AlN (aluminum nitride), Zr–Zr defect pair (Zr<sub>Al</sub>–Zr<sub>Al</sub>), charge -2, atom: Zr with 5 N at 2.14 to 2.73 Å and 1 Zr at 2.74 Å, part of the defect by r²SCAN ΔSCF (remark: such values missed their lab check, which had only other elements) → initial-state contribution to the Zr 3d core-level shift relative to substitutional Zr on the Al site in charge state +1 -3.78 eV